Formula & Space group & Method & Remark & Formation energy [eV/atom] \\
\hline
cadmium mercury telluride (Cd$_5$HgTe$_6$) & P31m & mBEEF & doubtful: it includes the strain energy of another functional's geometry & -0.50 \\
barium strontium calcium sulfide (Ba$_2$SrCaS$_4$) & Cmmm & SevenNet-l3i5 (machine-learned potential) & - & -2.05 \\
LaScSbTe & R3m & r2SCAN+SOC & - & -1.47 \\
hafnium vanadium nitride (HfV$_2$N) & P4/nmm & r2SCAN+D3(BJ) & - & -1.00 \\
LaGdGa$_2$Al$_6$ intermetallic & Amm2 & PET-OMat-S (machine-learned potential) & - & -0.39 \\
MoSiC$_2$ & R3m & PBEsol & - & 0.28 \\
Ti$_2$AgCu intermetallic & P4mm & HSE06 & doubtful: it includes the strain energy of another functional's geometry & -0.05 \\
TiCu2 & P6/mmm & HSE06 & - & -0.03 \\
kesterite Li$_2$CuPS$_4$ & - & optB88-vdW & doubtful: it includes the strain energy of another functional's geometry & -0.87 \\
Hf$_2$ZrCN$_2$ & P3m1 & OFR2 & - & -1.73 \\
PtFe2 & Fm-3m & HSE06 & - & 0.03 \\
Sr2TiO3F2 & P4/nmm & BLYP & doubtful: it includes the strain energy of another functional's geometry & -3.53 \\